r2SCAN run on V at the Σ3 (111)[1-10] symmetric tilt grain boundary in bcc Mo, one solute atom per 0.69 nm² (remark: this method missed its lab check) finished: E_seg,min (from a bulk Mo substitutional site, negative if bound) = -0.01 eV